With HSE06, we obtain for an O vacancy with 2 N in place of 2 O beside it near the interface of orthorhombic HfO2(100) on amorphous SiO2 (d = 0.3 Å from interface 1, in the o-HfO₂ region) (remark: one site in one model; a lower electronic state wasn't relaxed; includes a wider rearrangement of the stack; this method missed its lab check) a transition level above valence band of orthorhombic HfO2 (+4/+3) of 0.60 eV.